optB88-vdW gives trigonal MnSn2I6 (No. 162) a theoretical density of 4.96 g cm⁻³ and an energy relative to competing phases of 11 meV per atom.

r²SCAN+rVV10 gives gamma-Ca3(PO4)2 a theoretical density of 3.52 g cm⁻³, an energy relative to competing phases of -26 meV per atom and an E_coh of 6.00 eV per atom. Experiment gives Ca3(PO4)2 (R-3m) a density of 3.452 g/cm³ (γ (tuite structure), synthetic, X-ray density, powder X-ray diffraction). Experiment gives Ca3(PO4)2 (phase not stated) a cohesive energy of 7278 kJ/mol (298 K, enthalpy of atomisation at 298.15 K).

DFT (r2SCAN) gives LaTiSbO6 (P312) a theoretical density of 5.48 g cm⁻³ and an E_coh of 5.98 eV per atom.

r²SCAN+rVV10 gives LiCu4Zn8 (I4/mmm) a theoretical density of 7.37 g cm⁻³, an energy relative to competing phases of 21 meV per atom, an E_coh of 2.55 eV per atom and a DOS at E_F of 0.22 per eV per atom.

r²SCAN+rVV10 predicts that orthorhombic HgIn4Se3 (No. 31) has a theoretical density of 5.78 g cm⁻³, an energy relative to competing phases of 124 meV per atom, an E_coh of 2.80 eV per atom and a DOS at E_F of 0.01 per eV per atom.

r²SCAN+rVV10 predicts that orthorhombic ordered Sc0.5Al0.5N (No. 33) has a theoretical density of 3.44 g cm⁻³, an energy relative to competing phases of 191 meV per atom and an E_coh of 6.16 eV per atom.

DFT (r2SCAN) predicts that BaY2Se4 (Pnma) has a theoretical density of 5.14 g cm⁻³, an energy relative to competing phases of -61 meV per atom and an E_coh of 5.23 eV per atom. Experimentally, it has a density of 5.17 g/cm³ (CaFe2O4 type, X-ray).

DFT (r2SCAN) gives calcite-type ZnCO3 a theoretical density of 4.46 g cm⁻³, an energy relative to competing phases of -99 meV per atom and an E_coh of 5.07 eV per atom. Experiment gives it a density of 4.3 g/cm³ (smithsonite).